DFT results

compound & symmetry & functional & result \\
\hline
LaIrIn5 & P4/mmm & r2SCAN & volume per atom 24.2 Å^3/atom \\
LiScO$_{2}$ & #141 & r2SCAN & volume per atom 10.1 Å^3/atom \\
NaTlFe$_{2}$O$_{6}$ & #11 & r2SCAN+U & net magnetization 0.80 Bohr magnetons per atom \\
KAuS$_{2}$ & #12 & HSEsol & volume per atom 27.1 Å^3/atom \\